DFT results

* Li4Pm3TmTe8 (space group R-3m): r2SCAN+rVV10 electron effective mass 0.46 electron masses